Formula & Case & Theory & Remark & ΔWF upon coating (vacuum-level offset, band bending not included) [eV] \\
\hline
hydroxylated α-Al2O3(0001) (15.3 bridging OH/nm²) & ordered monolayer of the aminosilane C16H21NSi (O-H* + R-SiMe2(NMe2) → O-SiMe2R* + HNMe2, R = biphenyl-4-yl), areal density 2.56 nm⁻², 2-molecule supercell & r2SCAN+rVV10 on rev-vdW-DF2 geometries & this kind of calculation missed its lab check; such changes were mostly too negative & 0.39 \\